DFT results

crystal; space group; system; method; remark; result; lab value
ordered In₀.₇₅Ga₀.₂₅Sb₀.₂₅As₀.₇₅; Amm2; -; HSE12; -; calculated band gap 0.69 eV; -
SrCaNI; P3̄m1; -1.5% biaxial strain in the (0001) plane; PBE0+SOC; -; calculated smallest direct gap 3.669 eV; -
PdAuIn2; P-3m1; -; HSE06 hybrid DFT; without LO-TO splitting; top optical phonon 193 cm-1; -
Cu2ZnCl4; P-42m; -; PET-OMat-S+D3(BJ) (machine-learned potential); -; bulk modulus 32 GPa; -
TaIrAl; Imma; -; rev-vdW-DF2; doubtful: it includes the strain energy of another functional's geometry; energy of formation -0.58 eV/atom; -
Ta₃RuCN₃; Pm; -; r2SCAN+SOC; doubtful: it includes the strain energy of another functional's geometry; energy of formation -0.75 eV/atom; -
K₅AuO₂Te; P4/mmm; -; DFT (PBEsol); without LO-TO splitting; top optical phonon 596 cm-1; -
AgZnSbO₄; I4̄; -; RPA@r2SCAN; -; energy of formation -1.12 eV/atom; -
α-tin monosulfide; Pnma; +1% biaxial strain in the (100) plane; HSEsol; -; calculated smallest direct gap 1.726 eV; unstrained SnS (orthorhombic, Pnma): smallest direct gap = 1.3 eV (approximate)
CdIn4P4S; R3m; -; HSE06 hybrid DFT; -; calculated smallest direct gap 1.266 eV; -
Sc₂GaN₃; C2/m; -; r2SCAN+D3(BJ)-ATM; -; energy of formation -1.54 eV/atom; -
BeZn3Te4; P-43m; +0.75% biaxial strain in the (111) plane; mBJ; -; calculated smallest direct gap 2.709 eV; -